DFT results

According to rev-vdW-DF2, Al(C₂H₅)₂Cl(ads) on NiAl(100) with Al termination (remark: this method missed its lab check on binding energies; some starts fell apart, so it may be short-lived) has a harmonic free energy of adsorption at 10 Pa (200 °C) of -0.73 eV, a harmonic free energy of adsorption at 10 Pa (300 °C) of -0.46 eV and a harmonic free energy of adsorption at 10 Pa (400 °C) of -0.19 eV.